Calculated properties

- HAlO2, two-dimensional crystal, εyy = +2.4%, other strain components zero, y in-plane and ⊥ shortest lattice vector: revPBE calculated smallest direct gap 4.790 eV
- α-MoB, -0.8% equibiaxial strain in (001): DFT (LDA) unit cell dimension a 3.065 Å, cell length c 16.92 Å, density 8.923 g/cm3, mean NN distance 2.060 Å, distance from boron to the closest atom in its first coordination shell 1.840 Å, longest B bond length in the first coordination shell 1.840 Å; vs expt.: unstrained MoB (MoB type, tetragonal, I41/amd): a = 3.105 Å; unstrained MoB (α, tetragonal, I41/amd): density 8.77 g/cm³ (theoretical density)
- BaAl2ZrO6 [R32, #155], at a pressure of 4 GPa: DFT (PBEsol) calculated bandgap energy 3.11 eV
- HfTa2Nb2N5 [I4/mmm, #139], I4mm configuration, 0% heteroatomic pairs: PET-OMat-S (machine-learned potential) E − E(I4mm order, 40% unlike pairs) 15.68 meV per atom
- BaAlSiH [P3m1, #156]: HSE06@PBE calculated smallest direct gap 1.695 eV
- SiO2 [Ibam], at 8 GPa: PBE+D3(BJ) unit cell dimension a 4.660 Å, cell parameter along the b axis 5.767 Å, cell length c 4.687 Å, density 3.168 g/cm3, mean NN distance 1.663 Å, shortest interatomic distance involving Si 1.663 Å; vs expt.: SiO2 (amorphous) at ambient pressure: density 2.27 g/cm³ (300 K)
- PbSi2Ge3 [Cm]: DFT (r2SCAN) enthalpy of formation 0.16 eV per atom
- CoNi3B2 [Fmm2], -3% uniaxial strain along [001]: PET-OMat-S (machine-learned potential) E(ε) − E(0) 9.009 meV per atom, uniaxial stress (tension positive) -11.25 GPa
- Na2TaNbO6 [R3, #146]: MACE-MPA-0 (machine-learned potential) (remark: without LO-TO splitting) highest optical phonon frequency at Γ 906 cm⁻¹
- ZnSiP2 [I-42d, #122], using the ZnGeP2 cell parameters: CHGNet 0.3.0 (machine-learned potential) VRH shear modulus G 10.32 GPa, E_VRH 28.37 GPa, second-order elastic constant C11 53.47 GPa, second-order elastic constant C12 35.67 GPa, second-order elastic constant C13 31.11 GPa, second-order elastic constant C33 41.25 GPa
- NaLi2Cr6O12 [P-3]: PBE+U unit cell dimension a 9.057 Å, cell length c 2.961 Å
- SrFePt [Imma, #74], +2.4% uniaxial deformation along [100], cell otherwise fixed: DFT (PBE) calculated bandgap energy 0.00 eV
- Li6CoCl8 Suzuki phase, -0.8% equibiaxial strain in (111): DFT (r2SCAN) (remark: doubtful: the average over energy may be far from the value at the Fermi level itself, and can even change the other way) near-Fermi-level density of states (DOS, window half-width ≈ 0.4 eV) 0.256 states/eV per atom, spin polarization near the Fermi level -99.73 %
- B2 ScAl [Pm-3m, #221], +2.4% equibiaxial strain in (001): DFT (PBE) near-Fermi-level density of states (DOS, window half-width ≈ 0.2 eV) 0.445 states/eV per atom, avg. Fermi velocity vF 4.537 10⁵ m/s, E(ε) − E(0) 4.243 meV per atom, half-trace of the in-plane stress tensor (compression negative) 1.543 GPa
- ZnSnSi2O7 [C2, #5]: hybrid DFT (HSE06) calculated smallest direct gap 5.200 eV
- Pb6O [P-31c, #163], -3% equibiaxial strain in (0001): DFT (PBEsol) volume per atom 25.9 Å³ per atom